When dissociative electron attachment to gas-phase RuF(CO)₂ yielding Ru(CO)₂⁻ + F is calculated with B2GP-PLYP-D3(BJ)//ωB97X-D3(BJ) (remark: not checked against measurements), the thermochemical threshold energy at 0 K is 3.19 eV.
When the gas-phase dissociative electron attachment e⁻ + CCl2Br → CCl2⁻ + Br is calculated with B2GP-PLYP-D3(BJ)//ωB97X-D3(BJ) (remark: not checked against measurements), the thermochemical threshold energy at 0 K is 0.64 eV.
When the gas-phase dissociative ionization e⁻ + AlH3(PH3) → AlH2(PH3) + H⁺ + 2 e⁻ is calculated with PBE0-D3(BJ)//ωB97X-D3(BJ) (remark: not checked against measurements), the thermochemical threshold energy at 0 K is 16.99 eV.
When the gas-phase ion-pair formation e⁻ + W(OH)2 → W(OH)⁺ + OH⁻ + e⁻ is calculated with r²SCAN-D4//ωB97X-D3(BJ) (remark: not checked against measurements; a ground state's spin is unsure), the thermochemical threshold energy at 0 K is 10.74 eV.